Calculated properties

Compound	Space group	System	Method	Remark	Result
F/NH-terminated β-Si3N4(0001) (6.0 F/nm², 6.0 NH/nm²)	-	ligand transfer F* + AlCl3 → Cl* + AlFCl2, which hands Cl to a top Si atom (originally bonded to 3 N and 1 F), 1.50 nm² cell	rev-vdW-DF2//r2SCAN+rVV10	not checked against measurements	pre-reaction adsorption energy, negative for a bound state -0.86 eV; energy of reaction between the separated reactants and the separated products 0.34 eV; reaction energy with products still adsorbed, relative to the separated reactants -0.57 eV; product desorption energy 0.91 eV
chlorinated alpha-Al2O3 (0001) with 5.1 terminal Cl per nm² plus 5.1 bridging OH per nm²	-	Si atom (in C4H13N2Si; bonded to H and 2 N, and to O of the surface) of the adsorbed product of the step O-H* + SiH(NMe2)3 → O-SiH(NMe2)2* + HNMe2, coverage 0.73 per nm²	r2SCAN+rVV10	the product may have lower forms	silicon–hydrogen bond length 1.45 Å; min. Si-N bond distance 1.68 Å; largest bonded Si–N distance 1.85 Å; bond length between adsorbate Si and surface O 1.68 Å; vertical offset Δz from the highest non-H atom of the pre-adsorption surface -0.5 Å
amorphous In-Zn oxide (In:Zn = 1:5)	-	O atom (bonded to 1 In and 3 Zn; 3.13 Å from the defect) at an O vacancy with one H 2.2 Å away (charge -1; as H on metal; the missing O was bonded to 4 Zn; the metals nearest to the vacant site are Zn at 1.6 Å, Zn at 1.6 Å, Zn at 1.9 Å, Zn at 2.3 Å and Zn at 3.4 Å)	r²SCAN	not checked against measurements; a learned potential made the glass; it may ionize in a larger cell; metals trap two of the electrons, and in HSE06 such forms are almost never as stable as charge +1; without the cell's charged background, about 0.2 eV higher per unit of positive charge; with the core hole its sign may differ	ΔE_B(O 1s, initial state) with respect to the pristine-film O average -0.07 eV; initial-state ΔBE(O 1s) vs. the same atom without the defect -0.12 eV
amorphous In-Ga-Zn-O (In:Ga:Zn = 4:1:1)	-	In atom (bonded to 6 O; 3.10 Å from the defect) at an O vacancy holding two H (charge +2; as one H on metal and a hydroxyl; the missing O was bonded to 3 In; nearest metals In at 2.1 Å, In at 2.1 Å, In at 2.2 Å, In at 3.0 Å and In at 3.5 Å)	r²SCAN	not checked against measurements; a learned potential made the glass; the structure isn't a minimum in HSE06; without the cell's charged background, about 0.2 eV higher per unit of positive charge; with the core hole its sign may differ	ΔE_B(In 1s, initial state) with respect to the pristine-film In average -0.35 eV; initial-state ΔBE(In 1s) vs. the same atom without the defect 0.06 eV
amorphous form of In2O3	-	O atom (bonded to 4 In at 2.10 to 2.31 Å) (the higher in coupling of 2 such), defect-free, quenched sample 5	r2SCAN with semicore states	such values missed their lab check; a learned potential made the glass	electric quadrupole coupling constant C_Q of the O-17 nucleus 3.54 MHz
rock-salt PbSe	Fm-3m	Te_Se	r2SCAN+rVV10 with HSE06 band edges	this method missed its lab check	stable dopant charge state q (the only one) 0.00 e
gaseous Ru(acac)2	-	name: bis(acetylacetonato)ruthenium	G0W0@ωB97X-D3(BJ)//ωB97X-D3(BJ)	not checked against measurements	E_B of occupied level 13 (numbered from the HOMO, degenerate levels grouped) 12.7 eV; E_B of occupied level 14 (numbered from the HOMO, degenerate levels grouped) 13.0 eV; E_B of occupied level 15 (numbered from the HOMO, degenerate levels grouped) 13.2 eV; E_B of occupied level 16 (numbered from the HOMO, degenerate levels grouped) 13.4 eV; E_B of occupied level 17 (numbered from the HOMO, degenerate levels grouped) 13.6 eV; E_B of occupied level 18 (numbered from the HOMO, degenerate levels grouped) 14.1 eV
the gas-phase abstraction Ir(Me-amd)(CO)2 + OH → Ir(CH3NC(CH3)NCH2)(CO)2 + H2O	-	Me-amd: N,N'-dimethylacetamidinate	ωB97X-D3(BJ)	-	q_Hirshfeld(Ir) in product 1 0.03 e; length of the newly formed O–H bond in the second product 0.96 Å; Mayer bond order of the new O-H bond in the second product 1.00; Hirshfeld charge on O in the second product -0.33 e